Simulation summary

crystal; space group; system; functional; remark; result
CHCH2OH(ads) → CCH2OH(ads) + H(ads) on the Ru(0001) surface; -; -; rev-vdW-DF2; this method missed its lab check; E_a from the adsorbed reactant 0.19 eV
amorphous hydrogenated silicon nitride (SiN:H) with 20 atomic percent hydrogen (simulation cell Si44N62H26); -; reaction Si-N + CH3OH → Si-OCH3 + H-N of one molecule with one Si-N bond, at one 1.76 Å bond picked as typical, with the attacked Si bonded to 4 N, and the leaving N to 3 Si at angles of 120° and 122° to the bond; r2SCAN on r2SCAN+rVV10 geometries; "not checked against measurements; the glass is a bond-switching model; other bonds change too; includes a lasting rearrangement of the glass"; initial-state energy (molecule next to the bond) referenced to the free gas and the bare glass 1.05 eV
(Mg, Hf)-codoped w-AlN with Mg on 25% and Hf on 25% of cation sites; -; stress-free, one quasi-random Al24Mg12Hf12N48 cell, single domain; hybrid DFT (HSE06); the same calculation in r2SCAN+rVV10 missed its lab check; d33,f with in-plane substrate clamping, along c 21.56 pm/V
amorphous HfO2 (6.7 F nm⁻²); -; ligand transfer F* + SnCl4 → Cl* + SnFCl3, which hands Cl to a top Hf atom (originally bonded to 5 F and 1 O), 1.19 nm² cell; ωB97M-V//r2SCAN+rVV10; "not checked against measurements; one patch of a glass that a learned potential made; the surface is metastable, as it has a lower form"; "ΔE_ads before reaction (negative if bound) -1.17 eV; ΔE_r from isolated reactants to desorbed products 0.58 eV; reaction energy from the separated reactants to the adsorbed products, before desorption -0.65 eV; energy change on desorption of the gaseous product 1.23 eV"
CCHCO(a) → CHC(a) + CO(a) on the molybdenum (110) surface; -; -; harmonic transition-state theory on r2SCAN+rVV10//rev-vdW-DF2; the same calculation in rev-vdW-DF2 missed its lab check on barriers; "log10(k_f/s⁻¹) at 200 °C 5.9; log10(k_f/s⁻¹) at 300 °C 7.3; log10(k_f/s⁻¹) at 400 °C 8.2; log₁₀(k_−1/s⁻¹), reverse step, per site with θ = 1 for each reacting adsorbate, T = 300 °C -0.3"
methylated a-SiO2 representing SiOCH, with surface densities of 2.8 nm⁻² for Si-CH3 and 1.4 nm⁻² for OH; -; reaction O-H* + SiH2(NEt2)2 → O-SiH2(NEt2)* + HNEt2 (SiH2(NEt2)2 = bis(diethylamino)silane), 1.45 nm² cell, gas at 10 Pa; transition-state theory on ωB97M-V//r2SCAN+rVV10; "r2SCAN+rVV10 missed its lab check on sticking probabilities; a higher saddle may lie on the way; one patch of a glass that a learned potential made; the slab may have a lower form"; "Arrhenius parameter E_a for the rate constant from the adsorbed state at 250 °C 0.46 eV; log10 of the forward rate constant from the adsorbed state (s⁻¹) at 250 °C 7.6; log10 of the backward rate constant (s⁻¹) at 250 °C 6.8; log10 of the reaction probability at 250 °C -2.6"
unsupported 8-cation-layer Hf0.5Zr0.5O2 (110) slab cleaved from the monoclinic P21/c phase; -; Hf and Zr in alternate planes, with 3 H2O taken up on each face per 38 Å² cell; r2SCAN+rVV10; "not checked against measurements; sensitive to the arrangement of H"; "average M–O_3c bond length at the higher-vacuum-level surface 2.09 angstrom; avg. O Bader charge (bound to 3 cations, higher-E_vac face) -1.30 e; average cation–OH bond length for OH coordinated to 1 cation on the higher-vacuum-level face 2.11 angstrom; mean net charge per OH from Bader analysis (bound to 1 cation, higher-vacuum-level face) -0.70 e; mean bond length of OH with 2 nearest-neighbour cations at the face of higher vacuum energy 2.14 angstrom; mean QTAIM charge of OH bonded to 2 cations at the surface with the higher vacuum energy level -0.68 e"
amorphous In-Ga oxide (In:Ga = 1:1); -; "O atom (bonded to 3 In and 1 Ga; 3.65 Å from the defect) at interstitial H (charge -1; as H on metal; nearest metals Ga at 1.7 Å, In at 2.0 Å, Ga at 2.7 Å, In at 3.3 Å and In at 3.3 Å)"; DFT (r2SCAN); "such values missed their lab check; a learned potential made the glass; usually not the lowest form at this charge"; "NQCC C_Q for ¹⁷O -3.13 MHz; η_Q 0.41"
TaCl5; C2/m; -; r2SCAN+rVV10//rev-vdW-DF2; "not checked against measurements; has imaginary modes"; "harmonic formation free energy at 200 °C relative to solid Ta and gaseous Cl2 at 1 bar -1.327 eV atom⁻¹; harmonic formation free energy at 300 °C relative to solid Ta and gaseous Cl2 at 1 bar -1.264 eV atom⁻¹; harmonic formation free energy at 400 °C relative to solid Ta and gaseous Cl2 at 1 bar -1.203 eV atom⁻¹"
β-trisilicon tetranitride; -; Ge_Si–V_N pair, charge +1, on the N site with 3 Si at 1.73 to 1.74 Å, atom: Ge with 3 N at 1.86 to 1.89 Å, part of the defect; DFT (r2SCAN); the vacancy's electrons may be shared out unevenly; ground-state Bader charge of Ge 1.45 e
(0001) face of bare cobalt; -; ordered monolayer of the phosphonic acid C4H11O3P (R-PO(OH)2 → RPO3H* + ½ H2, R = butyl), 3.17 molecules per nm², 1 per cell; rev-vdW-DF2; "not checked against measurements; uncertain by about 0.2 μB"; change in slab spin moment due to the molecular overlayer (ferromagnetic state) 0.0 μB per molecule
polar orthorhombic (Pca21) HfO2 with Ce on 37.5% of the cation sites; -; stress-free, one quasi-random Hf20Ce12O64 cell, uniform polarization reversal through the tetragonal structure; r2SCAN+rVV10; "this method missed its lab check; the polar phase is strongly distorted; real films switch at far lower fields"; "forward intrinsic coercive field (maximum-slope estimate from the switching path) 2.4 MV/cm; intrinsic E_c from the steepest slope of the path (backward) 3.1 MV/cm"
reduced-density amorphous InGaZnO4 (ρ = 5.53 g cm⁻³); -; "In atom (bonded to 5 O; 2.81 Å from the defect) at an O vacancy holding one H (charge -1; as H on metal; the missing O was bonded to 3 In and 1 Ga; nearest metals Zn at 1.4 Å, In at 1.8 Å, In at 2.3 Å, Ga at 3.0 Å and Ga at 3.5 Å)"; LAK on r2SCAN geometries; "such values missed their lab check, which had only other elements; a learned potential made the glass; metals trap two of the electrons, and in HSE06 such forms are almost never as stable as charge +1; includes a lasting rearrangement of the glass; the sign means little, as η is near 1"; nuclear quadrupole interaction constant C_Q(¹¹⁵In) -194 MHz
neutral Be atom interacting with a neutral Ga atom in vacuum; -; lowest electronic state found, relative to the separate atoms; scalar-relativistic MP2; not checked against measurements; "potential energy of interaction with the atoms 0.35 Å apart 709.3 eV; potential energy of interaction with the atoms 0.4 Å apart 515.5 eV; potential energy of interaction with the atoms 0.45 Å apart 383.4 eV; potential energy of interaction with the atoms 0.5 Å apart 287.2 eV; potential energy of interaction with the atoms 0.6 Å apart 163.0 eV; potential energy of interaction with the atoms 0.7 Å apart 95.80 eV"
zinc monoxide; -; F_O, charge +1, no free-carrier scattering, averaged over directions; PBEsol (partly with r2SCAN force constants) + T-matrix and Boltzmann transport; "the same calculation in r2SCAN missed its lab check on dopants that give free carriers; the defect's scattering is probably a little low"; "κ_L at 300 K with 1 × 10¹⁷ defects/cm³ 46.4 W/m·K; k_L (300 K, defect conc. 1e18 cm⁻³) 46.3 W/m·K; phonon thermal conductivity at 300 K and a defect density of 1 × 10¹⁹ cm⁻³ 45.3 W/m·K; lattice thermal conductivity at 300 K for a defect concentration of 1 × 10²⁰ cm⁻³ 38.8 W/m·K; 300 K lattice thermal conductivity at a defect density of 1E21 cm-3 22.2 W/m·K"
PbZrO3; Pbam; Ag on Pb's site, on the 4h site with 8 O neighbours at a mean 2.73 Å, with the pure elements as reservoirs; r2SCAN with HSE06 band edges; not checked against measurements; "formation energy (E_F = E_g/2) 1.86 eV; equilibrium charge state for a mid-gap Fermi level -1 e"